According to B3LYP-D4/C-PCM with 12 explicit outer waters, the aqueous species Zn(C3H6NO2)(H2O)4⁺ (octahedral, singlet, ligand bound by 1 amine N and 1 carboxyl O; ligand, in any protonation state: L-alaninate) has a Zn–O(ligand carboxyl) bond distance (mean) of 2.094 Å, an average Zn–N(amine) bond length of 2.121 Å, an average Zn–OH₂ bond length of 2.176 Å, a number of H-bonds donated by the solute to the outer waters of 9 and a total number of HBs accepted from the outer solvating waters of 5. At the B3LYP-D4/C-PCM with 12 explicit outer waters level, the aqueous species Zn(C4H5O6)(H2O)4⁺ (octahedral, singlet, ligand bound by 1 alcohol OH and 1 carboxyl O, protonated at alcohol O, carboxyl O and coordinated alcohol O; ligand, in any protonation state: L-tartrate) shows a Zn–O(ligand carboxyl) bond distance (mean) of 2.089 Å, a mean bond length from Zn to the ligand's alcohol OH of 2.126 Å, an average Zn–OH₂ bond length of 2.139 Å, a number of H-bonds donated by the solute to the outer waters of 8 and a total number of HBs accepted from the outer solvating waters of 6. According to B3LYP-D4/C-PCM with 12 explicit outer waters, [Zn(C6H5O7)(H2O)3]- (solvent: water) (octahedral, singlet, ligand bound by 1 alcohol OH and 2 carboxyl O, protonated at coordinated alcohol O; ligand, in any protonation state: citrate) has a Zn–O(ligand carboxyl) bond distance (mean) of 2.098 Å, a mean bond length from Zn to the ligand's alcohol OH of 2.179 Å, an average Zn–OH₂ bond length of 2.123 Å, a number of H-bonds donated by the solute to the outer waters of 6 and a total number of HBs accepted from the outer solvating waters of 8. According to B3LYP-D4/C-PCM with 12 explicit outer waters, aqueous [Zn(C6H4NO2)(H2O)4]⁺ (octahedral, singlet, ligand bound by 1 carboxyl O and 1 ring N; ligand, in any protonation state: picolinate) has a Zn–O(ligand carboxyl) bond distance (mean) of 2.119 Å, an average distance from zinc to the nitrogen donor in the ligand's ring of 2.137 Å, an average Zn–OH₂ bond length of 2.152 Å, a number of H-bonds donated by the solute to the outer waters of 8 and a total number of HBs accepted from the outer solvating waters of 4. According to B3LYP-D4/C-PCM with 12 explicit outer waters, aqueous [Zn(C3H5O3)(H2O)5]⁺ (octahedral, singlet, ligand bound by 1 carboxyl O, protonated at alcohol O; ligand, in any protonation state: L-lactate) has a Zn–O(ligand carboxyl) bond distance (mean) of 2.050 Å, an average Zn–OH₂ bond length of 2.157 Å, a number of H-bonds donated by the solute to the outer waters of 10 and a total number of HBs accepted from the outer solvating waters of 6. According to B3LYP-D4/C-PCM with 12 explicit outer waters, aqueous [Zn(C7H5O2)(H2O)5]⁺ (octahedral, singlet, ligand bound by 1 carboxyl O; ligand, in any protonation state: benzoate) has a Zn–O(ligand carboxyl) bond distance (mean) of 2.100 Å, an average Zn–OH₂ bond length of 2.147 Å, a number of H-bonds donated by the solute to the outer waters of 9 and a total number of HBs accepted from the outer solvating waters of 4.